First-principles data

## Ta2N in P-31m
r2SCAN meta-GGA results
max. phonon frequency: 631 1/cm
average phonon frequency: 296 1/cm
Debye temperature θD from the average phonon frequency: 567 K
maximum phonon gap width Δω_max: 289 1/cm
phonon zero-point energy EZP: 55.0 meV atom⁻¹
specific heat cv at 298 K: 0.162 J/g·K
measured: Ta2N (phase not stated): Debye temperature = 231 K

## CaSnIrO6 in P-31c
r2SCAN meta-GGA results
max. phonon frequency: 704 1/cm
average phonon frequency: 366 1/cm
Debye temperature θD from the average phonon frequency: 702 K
maximum phonon gap width Δω_max: 73 1/cm
phonon zero-point energy EZP: 68.0 meV atom⁻¹
specific heat cv at 298 K: 0.379 J/g·K

## Bi3SnO7 in C222_1
r2SCAN meta-GGA results
remark: has imaginary modes; may be too low, without LO-TO splitting
max. phonon frequency: 696 1/cm

## SrCa2N2 in P-3m1
r2SCAN meta-GGA results
max. phonon frequency: 535 1/cm
highest LO phonon frequency at Γ: 535 1/cm
average phonon frequency: 240 1/cm
Debye temperature θD from the average phonon frequency: 459 K
maximum phonon gap width Δω_max: 0 1/cm
phonon zero-point energy EZP: 44.5 meV atom⁻¹

## M-type GdTaO4 in C2/c
r2SCAN meta-GGA results
max. phonon frequency: 830 1/cm
highest LO phonon frequency at Γ: 825 1/cm
average phonon frequency: 354 1/cm
Debye temperature θD from the average phonon frequency: 680 K
maximum phonon gap width Δω_max: 0 1/cm
phonon zero-point energy EZP: 65.9 meV atom⁻¹

## Pt2IrO6 in C2/m
r2SCAN+rVV10 results
max. phonon frequency: 638 1/cm
highest LO phonon frequency at Γ: 625 1/cm
average phonon frequency: 416 1/cm
Debye temperature θD from the average phonon frequency: 798 K
maximum phonon gap width Δω_max: 77 1/cm
phonon zero-point energy EZP: 77.3 meV atom⁻¹

## ZnPo in F-43m
r2SCAN+rVV10 results
remark: may be too low, without LO-TO splitting
max. phonon frequency: 180 1/cm

## ZnBeSe2 in Pmn2_1
r2SCAN meta-GGA results
max. phonon frequency: 538 1/cm
highest LO phonon frequency at Γ: 538 1/cm
average phonon frequency: 233 1/cm
Debye temperature θD from the average phonon frequency: 448 K
maximum phonon gap width Δω_max: 147 1/cm
phonon zero-point energy EZP: 43.4 meV atom⁻¹